CsSb2S4 [No. 2] | r2SCAN+rVV10 | static permittivity: 20
Sr2Sc2O5 [No. 55] | DD-RSH-CAM with spin-orbit coupling | calculated excess of the least direct gap over the band gap by DD-RSH-CAM: 0.03 eV
Pd5CuIn2(001) slab [No. 123] | r²SCAN | surface energy: 1.5 J/m2
MgZr5N6 [No. 12] | r2SCAN+rVV10 | bulk modulus: 249 GPa
Fe3Al2Si4 [Cmcm], (023) surface, no spin | r²SCAN | work function: 4.5 eV
Sr3Si4 [No. 15] | r²SCAN | volume: 26 Å³/atom
beta-Sn [I41/amd], (100) surface | r²SCAN | work function: 4.2 eV; vs measured: work function = 4.4 eV ((100) face)
MgTaB4 [No. 191] | r²SCAN | bulk modulus: 210 GPa
HgBeTe2 [I-42d], temperature: 300, mass of: Hg, mass: 112.4 | Boltzmann equation in r2SCAN, with Hg's mass set to 112.4 | mean lattice thermal conductivity at 300 K by the Boltzmann equation in r2SCAN, with one element's mass changed: 2.48 W/(m K) | lattice thermal conductivity in its best direction at 300 K by the Boltzmann equation in r2SCAN, with one element's mass changed: 2.62 W/(m K) | lattice thermal conductivity in its worst direction at 300 K by the Boltzmann equation in r2SCAN, with one element's mass changed: 2.20 W/(m K) | ratio of the best direction's lattice thermal conductivity to the worst's at 300 K by the Boltzmann equation in r2SCAN, with one element's mass changed: 1.19 | mean lattice thermal conductivity with one isotope of each element at 300 K by the Boltzmann equation in r2SCAN, with one element's mass changed: 2.50 W/(m K) | mean width of the phonons, as a share of their frequency, at 300 K by the Boltzmann equation in r2SCAN, with one element's mass changed: 2.04 %
chalcopyrite MgSnP2 | HSEsol | energy of formation: -0.4 eV/atom
Ag2CdSiTe4 [No. 121] | r²SCAN | volume: 32 Å³/atom
Cd2ZnSe2S [No. 36] | r2SCAN+rVV10 | lattice thermal conductivity along a at 300 K by the Boltzmann equation in r2SCAN: 4.63 W/(m K) | lattice thermal conductivity along b at 300 K by the Boltzmann equation in r2SCAN: 5.02 W/(m K) | lattice thermal conductivity along c at 300 K by the Boltzmann equation in r2SCAN: 5.18 W/(m K) | free path beyond which half of the heat is carried at 300 K by the Boltzmann equation in r2SCAN: 203.2 nm | mean lattice thermal conductivity with one isotope of each element at 300 K by the Boltzmann equation in r2SCAN: 5.01 W/(m K) | share of the heat-carrying phonons' scattering that is by four-phonon collisions at 300 K by the Boltzmann equation in r2SCAN: 22.4 %